SevenNet-0 (machine-learned potential) predicts that Pd5Ni4 [No. 71] has an isotropic shear modulus μ (Hill approximation) of 44.45 GPa, an E_VRH of 123.7 GPa, a Hill-averaged Poisson ratio of 0.391, a polycrystalline longitudinal elastic wave velocity vl of 4.869 km s⁻¹, a polycrystalline shear wave velocity of 2.060 km s⁻¹ and a Debye temperature derived from elastic moduli of 291.1 K.
PBEsol predicts that KAu2P [No. 122] (biaxially strained by -0.75% in the (001) plane) has a mean atomic volume of 29.6 A^3/atom.
TPSS gives YGaS3 [No. 62] (remark: doubtful: it includes the strain energy of another functional's geometry) a formation enthalpy of -1.37 eV atom⁻¹.
PBEsol gives Mg5PrY2 [I4/mmm] (at 4.5 GPa) a ΔV/V of -8.859 %.
rMS-RPBEl gives Ti3Co4Ag [R-3m] a mean atomic volume of 13.0 A^3/atom.
SCAN predicts that TaI3Br [No. 12] (remark: doubtful: it includes the strain energy of another functional's geometry) has a formation enthalpy of -0.75 eV atom⁻¹.
PBEsol gives zinc-blende boron nitride (biaxially strained by -2% in the (111) plane) an elastic strain energy of 16.74 meV per atom and a mean in-plane stress σ∥ (positive = tensile) of -23.30 GPa.
PET-OMat-S+D3(BJ) (machine-learned potential) predicts that Ti2Sn3S6Se4 [No. 156] has an isotropic shear modulus μ (Hill approximation) of 21.29 GPa, an E_VRH of 53.85 GPa, a C11 of 117.1 GPa, a C12 of 35.87 GPa, a C13 of 16.38 GPa and a C33 of 35.83 GPa.